{"formula": "B6P2AsSb3", "sg": "P3m1, No. 156", "case": "neutral Sb vacancy defect (Vac_Sb) (site 1 of 3), supercell of 48 atoms", "xc": "GGA-PBEsol", "remark": "doubtful: the moment doesn't fit the electron count, so bands are partly filled on this k-mesh", "net magnetic moment of the simulation cell (spin only) [μ_B]": 0.625, "largest on-site spin moment [μ_B]": 0.213}
{"formula": "Na3Ca3AlP4", "sg": "P63mc, No. 186", "case": "Si at the P position (Si_P) (4-fold site), substitution level 1/16", "xc": "DFT-LDA", "remark": "doubtful: the moment doesn't fit the electron count, so bands are partly filled on this k-mesh", "net magnetic moment of the simulation cell (spin only) [μ_B]": 0.898, "largest on-site spin moment [μ_B]": 0.492}
{"formula": "CsLiCdO2", "sg": "C2/m, No. 12", "case": "neutral H interstitial defect (H_i), supercell of 30 atoms", "xc": "HSE", "remark": "doubtful", "net magnetic moment of the simulation cell (spin only) [μ_B]": 0.000, "largest on-site spin moment [μ_B]": 0.000}
{"formula": "Gd3InO6", "sg": "Cmc21", "case": "neutral Gd interstitial, 40-atom cell", "xc": "r²SCAN", "net magnetic moment of the simulation cell (spin only) [μ_B]": 92, "largest on-site spin moment [μ_B]": 6.777}
{"formula": "NaLi2LaBi2", "sg": "C2/m, No. 12", "case": "neutral Bi vacancy defect (Vac_Bi), supercell of 24 atoms", "xc": "SCAN+rVV10", "net magnetic moment of the simulation cell (spin only) [μ_B]": 1, "largest on-site spin moment [μ_B]": 0.116}
{"formula": "Rb2ThCl2I4", "sg": "C2/m, No. 12", "case": "neutral Cl vacancy defect (Vac_Cl), supercell of 36 atoms", "xc": "r²SCAN", "net magnetic moment of the simulation cell (spin only) [μ_B]": 1, "largest on-site spin moment [μ_B]": 0.415}
{"formula": "Mg2Cd2Se3Te", "sg": "C2, No. 5", "case": "Sb at the Se position (Sb_Se) (site 2 of 2), substitution level 1/12", "xc": "GGA-PBEsol", "remark": "doubtful", "net magnetic moment of the simulation cell (spin only) [μ_B]": 0.333, "largest on-site spin moment [μ_B]": 0.102}
{"formula": "Sc2Zn3O6", "sg": "R3m, No. 160", "case": "neutral Zn vacancy defect (Vac_Zn) (site 2 of 3), supercell of 44 atoms", "xc": "r2SCAN+rVV10", "net magnetic moment of the simulation cell (spin only) [μ_B]": 2, "largest on-site spin moment [μ_B]": 0.511}
{"formula": "K2P3", "sg": "Fddd", "case": "neutral K vacancy (10-fold site), 40-atom cell", "xc": "r²SCAN", "net magnetic moment of the simulation cell (spin only) [μ_B]": 1, "largest on-site spin moment [μ_B]": 0.087}
{"formula": "corundum-type titanium(III) oxide", "case": "Cr at the Ti position (Cr_Ti), x_Cr = 25%", "xc": "HSE", "net magnetic moment of the simulation cell (spin only) [μ_B]": 2, "largest on-site spin moment [μ_B]": 2.550}
{"formula": "Mg2VI6", "sg": "P-1", "case": "S substituting for I (next to 3 Mg), 1 in 24", "xc": "r2SCAN+D3(BJ)-ATM", "net magnetic moment of the simulation cell (spin only) [μ_B]": 11, "largest on-site spin moment [μ_B]": 2.680}
{"formula": "Zn3Ta2O8", "sg": "C2/c, No. 15", "case": "La at the Ta position (La_Ta), substitution level 1/4", "xc": "GGA-PBEsol", "net magnetic moment of the simulation cell (spin only) [μ_B]": 2, "largest on-site spin moment [μ_B]": 0.380}